A neutral magnesium monovacancy (V_Mg) (next to 4 Mg and 4 Zr) in Mg2ZrRh (F-43m) (32-atom supercell) was studied in DFT (PBEsol), where its DOS within ~0.4 eV of EF equals 0.720 states/eV per atom. A (110) slab of CaLaS2 (parent-cubic {100} orientation, thickness of about 12 Å, with replacement of the outermost calcium by magnesium) was studied in HSEsol, where its E_vac − EF equals 2.4 eV.